First-principles data

PET-OMat-S (machine-learned potential) gives a (1 1 0)-oriented surface of D03 Ta$_3$W [Fm$\bar{3}$m] (4.6 Å film) a surface energy per unit area of 2.40 J/m^2.
PBEsol gives the (11-20) surface of PdCo2NiGe2 [P3m1] (6.0 Å film) a surface energy per unit area of 1.76 J/m^2.
TM predicts that the (10-10) surface of WRu5 [P-62m] (4.1 Å film) (remark: doubtful: it includes the strain energy of another functional's geometry) has a surface energy per unit area of 3.76 J/m^2.
PBEsol gives a (11$\bar{2}$0)-oriented surface of MgScS$_2$ [R$\bar{3}$m] (3.6 Å film) a surface energy per unit area of 0.96 J/m^2.